First-principles data

LaCeCoNiN (Imma) | DFT-r2SCAN (remark: doubtful) | E<sub>form</sub>: -0.57 eV atom⁻¹
Zn<sub>2</sub>TaN<sub>3</sub> (zinc tantalum nitride) (No. 36) | DFT-HSE06 | cell length a: 9.849 Å | b-axis lattice constant: 5.757 Å | lattice parameter c: 5.377 Å | crystal density: 7.707 g/cc | mean distance to the closest neighbouring atom: 1.958 Å | minimum atomic pair distance r<sub>min</sub>: 1.906 Å
TaFeB<sub>4</sub> (tantalum iron boride) (No. 191), (11-20) facet, 7.7 Å thick film | DFT-HSE06 | DOS spin polarization near E<sub>F</sub>: -10.61 % | maximum local spin moment: 2.526 Bohr magnetons
intermetallic LaPt<sub>3</sub>Al<sub>2</sub> (No. 191), Al<sub>i</sub><sup>0</sup>, cell size N<sub>atoms</sub> = 36 | DFT-HSE06 | electronic DOS in a window of about ±0.4 eV centered on the Fermi energy: 0.313 states/eV per atom
Tl2MnCl2Br4 (I4/mmm), (101) surface, 11.4 Å film | DFT-PBEsol | IP: 6.45 eV
Cr2GaC (R-3m) | HSE12 | net magnetization: 1.30 Bohr magnetons per atom
wurtzite InP, Sb<sub>P</sub>, 1 out of 18 | DFT-r2SCAN | cell length a: 4.193 Å | lattice parameter c: 6.888 Å | average of the 4 shortest interatomic distances from the doping site: 2.756 Å | ΔV<sub>atom</sub>/V<sub>atom</sub>: 1.790 %
SiGeBi<sub>2</sub>Te<sub>6</sub> (No. 157) | PBEsol+D3 | E<sub>form</sub>: -0.16 eV atom⁻¹
GaAl<sub>7</sub>As<sub>8</sub> (gallium aluminum arsenide) (No. 38), Va<sub>As</sub><sup>0</sup> (site 3 of 5), cell size N<sub>atoms</sub> = 64 | DD-r2SCANH | computed largest spacing between adjacent energy levels near the Fermi level: 1.199 eV | total magnetic moment per cell: 1 Bohr magnetons | maximum local spin moment: 0.149 Bohr magnetons
Sr2PdAg, (110) film, about 13 Å thick, with Cu for the outermost Ag | DFT-PBEsol (remark: doubtful) | electronic DOS in a window of about ±0.2 eV centered on the Fermi energy: 0.529 states/eV per atom
Re3As7 (Im-3m), Sb substituting for As (next to 1 As and 3 Re), 1 in 28 | DFT (LDA) (remark: doubtful: it includes the strain energy of another functional's geometry) | ΔE<sub>sub</sub>: 0.55 eV
intermetallic Ru<sub>6</sub>Pt(11-20) surface (No. 166), 6.7 Å thick film | DFT-HSE06 | E<sub>vac</sub> − E<sub>F</sub>: 4.52 eV
TiHf<sub>6</sub>C<sub>5</sub>N<sub>2</sub> (No. 8), Va<sub>N</sub><sup>0</sup> (next to 3 Hf and 3 Ti), cell size N<sub>atoms</sub> = 42 | DFT-PBEsol (remark: doubtful: the average over energy may be far from the value at the Fermi level itself, and can even change the other way) | electronic DOS in a window of about ±0.4 eV centered on the Fermi energy: 0.176 states/eV per atom
Rb<sub>2</sub>TlBr<sub>3</sub> (rubidium thallium bromide) (No. 71), (010) facet, 10.1 Å thick film | DFT-r2SCAN | electron affinity: 1.47 eV
BaOsCoO<sub>6</sub> (barium osmium cobalt oxide) (No. 149), (11-20) facet, 5.1 Å thick film | DFT-HSE06 | IP: 7.23 eV
beta-GaSe (No. 194), Fe<sub>Ga</sub>, 1 out of 16 | r2SCAN+D3(BJ) | total magnetic moment per cell: 5 Bohr magnetons | maximum local spin moment: 3.649 Bohr magnetons
intermetallic TaRh<sub>2</sub>(001) surface (No. 63), 7.8 Å thick film | HISS | E<sub>vac</sub> − E<sub>F</sub>: 4.62 eV
Bi<sub>3</sub>SbS<sub>6</sub>, film with its surfaces parallel to the (110) planes, ≈8-Å-thick layer with the outermost S substituted by Te, indices in the ordered crystal's lattice basis | HSEsol | computed lowest direct bandgap: 0.977 eV
Gd<sub>5</sub>V<sub>2</sub>O<sub>12</sub> (gadolinium vanadium oxide) (No. 5), Va<sub>O</sub><sup>0</sup> (site 6 of 6), 38-atom cell, μ<sub>i</sub> = μ<sub>i</sub>(pure element) | DFT-PBEsol | defect formation enthalpy ΔH<sub>f</sub>: 4.37 eV
Ta<sub>2</sub>PtS<sub>2</sub>Se<sub>4</sub>, P<sub>Se</sub> (3-fold site) in a sheet, dopant: P, 12.5% | AM05 (remark: doubtful) | E<sub>vac</sub> − E<sub>F</sub>: 5.53 eV
HfZrNb<sub>2</sub>Si<sub>2</sub> (hafnium zirconium niobium silicide) (No. 107), (100) facet, 5.7 Å thick film | rev-vdW-DF2 | electronic DOS in a window of about ±0.2 eV centered on the Fermi energy: 1.052 states/eV per atom
La<sub>2</sub>Rh<sub>2</sub>Pd<sub>4</sub>B (lanthanum rhodium palladium boride) (No. 123), Va<sub>Pd</sub><sup>0</sup> (13-fold site), 36-atom cell, μ<sub>i</sub> = μ<sub>i</sub>(pure element) | DFT-r2SCAN | defect formation enthalpy ΔH<sub>f</sub>: 1.36 eV
intermetallic ZrPd<sub>3</sub>(100) surface (No. 139), 5.9 Å thick film | r2SCAN+rVV10 (remark: doubtful: it includes the strain energy of another functional's geometry) | E<sub>surf</sub>: 2.32 J m-2
MgO (magnesium oxide) (No. 225), Pt<sub>Mg</sub>, 1 out of 27 | DFT-HSE06 | computed largest spacing between adjacent energy levels near the Fermi level: 3.049 eV | computed gap between the highest occupied and lowest unoccupied levels: 3.049 eV | total magnetic moment per cell: 2 Bohr magnetons | maximum local spin moment: 1.322 Bohr magnetons; vs measured: undoped MgO (NaCl type, Fm-3m): band gap = 8.0 eV